Calculated properties

Compound	Method	Remark	Log10 of an upper bound on the reaction probability per collision (100 °C, high-pressure limit)	Log10 of an upper bound on the reaction probability per collision (200 °C, high-pressure limit)	Log10 of an upper bound on the reaction probability per collision (300 °C, high-pressure limit)	Log10 of an upper bound on the reaction probability per collision (400 °C, high-pressure limit)
the gas-phase protolysis In(OH)2Cl + H2O → In(OH)3 + HCl	collision-limit rate theory on ωB97M-V//ωB97X-D3(BJ)	this method missed its lab check on rates; no saddle was found, and the real rate may be far lower	-12.2	-9.7	-8.1	-6.9
the gas-phase ligand exchange ZrH3F + SiH4 → ZrH4 + SiH3F	collision-limit rate theory on ωB97M-V//ωB97X-D3(BJ)	not checked against measurements; no saddle was found, and the real rate may be far lower	-17.7	-14.0	-11.5	-9.8
the gas-phase protolysis CuI + (CH3)2NNH2 → Cu(CH3N(CH3)NH) + HI	collision-limit rate theory on ωB97M-V//ωB97X-D3(BJ)	this method missed its lab check on rates; no saddle was found, and the real rate may be far lower; the pair may be trapped as a complex	-23.6	-18.7	-15.5	-13.3
TiH2F2 + AlH3 → TiH3F + AlH2F (gas-phase ligand exchange)	collision-limit rate theory on ωB97M-V//ωB97X-D3(BJ)	not checked against measurements; no saddle was found, and the real rate may be far lower; the pair may be trapped as a complex	-5.5	-4.3	-3.4	-2.9
the gas-phase protolysis TaH3Cl2 + H2 → TaH4Cl + HCl	collision-limit rate theory on ωB97M-V//ωB97X-D3(BJ)	this method missed its lab check on rates; no saddle was found, and the real rate may be far lower	-25.7	-20.1	-16.4	-13.8
TiH2Cl2 + AlH3 → TiH3Cl + AlH2Cl (gas-phase ligand exchange)	collision-limit rate theory on ωB97M-V//ωB97X-D3(BJ)	not checked against measurements; no saddle was found, and the real rate may be far lower; the pair may be trapped as a complex	-5.1	-3.9	-3.1	-2.6
ScBr3 + GeH4 → ScHBr2 + GeH3Br (gas-phase ligand exchange)	collision-limit rate theory on ωB97M-V//ωB97X-D3(BJ)	not checked against measurements; no saddle was found, and the real rate may be far lower	-18.2	-14.0	-11.2	-9.2
gas-phase ZnCl2 + CH3CH(CH3)OH ⟶ Zn(CH3CH(CH3)O)Cl + HCl	collision-limit rate theory on ωB97M-V//ωB97X-D3(BJ)	this method missed its lab check on rates; no saddle was found, and the real rate may be far lower	-12.5	-10.0	-8.4	-7.3